{"formula": "I4/m Zr5Te4 (100) grown on P-3m1 Sb2Te (0001), lattice match 2", "xc": "r2SCAN+rVV10", "ideal work of separation (W_sep) [J/m2]": 0.405, "shortest interatomic distance across the interface [angstrom]": 3.10, "CPD [eV]": -0.922}
{"formula": "R-3 CrGeTe3 (0001) grown on P-3m1 CaZn2P2 (0001)", "xc": "r2SCAN+rVV10", "ideal work of separation (W_sep) [J/m2]": 0.535, "shortest interatomic distance across the interface [angstrom]": 2.85, "interfacial dipole energy [eV]": -0.00171}
{"formula": "Pnma NiGe (001) grown on Cmc21 Zn2PN3 (100)", "xc": "r2SCAN+rVV10", "shortest interatomic distance across the interface [angstrom]": 1.95, "interfacial dipole energy [eV]": 0.655}
{"formula": "Fm-3m TiN (100) on top of Pnma BaBr2 (001), lattice match 2", "xc": "r2SCAN+rVV10 with HSE06 band edges", "remark": "this method failed a lab check: a barrier's change between two metals on one substrate", "Schottky barrier to the conduction band [eV]": 1.50, "Schottky barrier to the valence band [eV]": 3.69}
{"formula": "Ga0.1875Al0.8125As/In0.4375Al0.25Ga0.3125P heterojunction, strained to GaAs (001)", "xc": "HSE06 + SOC", "CBM of In0.4375Al0.25Ga0.3125P relative to Ga0.1875Al0.8125As [eV]": 0.0326, "VBM of Ga0.1875Al0.8125As relative to In0.4375Al0.25Ga0.3125P [eV]": 0.169, "calculated energy gap of Ga0.1875Al0.8125As [eV]": 1.97, "calculated energy gap of In0.4375Al0.25Ga0.3125P [eV]": 2.17}
{"formula": "I41md NbP (103) grown on Pnma ThSe2 (001)", "xc": "r2SCAN+rVV10", "remark": "this method failed a lab check: work of separation", "ideal work of separation (W_sep) [J/m2]": 1.20}
{"formula": "Cm AlGa3N4 (010) [wurtzite (11-20)] grown on Pmc21 InGaN2 (010) [wurtzite (10-10)]", "xc": "r2SCAN+rVV10", "ideal work of separation (W_sep) [J/m2]": 2.03, "shortest interatomic distance across the interface [angstrom]": 1.55, "interfacial dipole energy [eV]": -0.390}
{"formula": "Fm-3m Al (100) on top of P-3m1 La2O2Se (01-11)", "xc": "r2SCAN+rVV10 with HSE06 band edges", "remark": "this method failed a lab check: a barrier's change between two metals on one substrate", "Schottky barrier to the conduction band [eV]": 0.900, "Schottky barrier to the valence band [eV]": 2.36}
{"formula": "Pnma Pd3B(001) on Im-3m W(110)", "xc": "r2SCAN+rVV10", "ideal work of separation (W_sep) [J/m2]": 4.40, "shortest interatomic distance across the interface [angstrom]": 2.16, "CPD [eV]": -0.00415}
{"formula": "Fm-3m CaF2 (111) grown on R-3m Sb2Te3 (0001)", "xc": "r2SCAN+rVV10", "ideal work of separation (W_sep) [J/m2]": 0.207, "shortest interatomic distance across the interface [angstrom]": 3.25, "interfacial dipole energy [eV]": -0.165}
{"formula": "ε-TaN-structured TaN (11−20) covered by Mo (110)", "xc": "r2SCAN+rVV10", "separation work [J/m2]": 3.65, "effective work of adhesion min(W_sep, 2γ_metal) [J/m2]": 3.65, "equilibrium wetting angle θ_eq [deg]": 85.2, "interlayer distance at the interface [angstrom]": 1.84}
{"formula": "monolayer SnS2 on Nb(110)", "xc": "r2SCAN+rVV10 with HSE06 band edges", "remark": "the sheet didn't stay whole; this method failed a lab check: a barrier's change between two contacts, against spectra", "Schottky barrier to the conduction band [eV]": 1.23, "Schottky barrier to the valence band [eV]": 1.24}
{"formula": "F-43m TiPtSn (110) grown on F-43m TiNiSn (110)", "xc": "r2SCAN+rVV10", "ideal work of separation (W_sep) [J/m2]": 4.30, "shortest interatomic distance across the interface [angstrom]": 2.53, "interfacial dipole energy [eV]": 0.287}
{"formula": "I4122 CdAs2(100) on R-3c Al2O3(0001)", "xc": "r2SCAN+rVV10 with HSE06 band edges", "VBM of CdAs2 relative to Al2O3 [eV]": 4.41, "CBM of CdAs2 relative to Al2O3 [eV]": -2.88}
{"formula": "Mg0.0625Cd0.0625Zn0.875O/ZnO heterojunction, strained to ZnO (0001)", "xc": "HSE06 + SOC", "remark": "this method failed a lab check: barrier for holes", "VBM of Mg0.0625Cd0.0625Zn0.875O relative to ZnO [eV]": -0.0206}
{"formula": "P63/mmc CrSb (0001) on top of R3m InSe (0001)", "xc": "r2SCAN+rVV10 with HSE06 band edges", "remark": "this method failed a lab check: a barrier's change between two metals on one substrate", "Schottky barrier to the conduction band [eV]": 0.820, "Schottky barrier to the valence band [eV]": 0.304}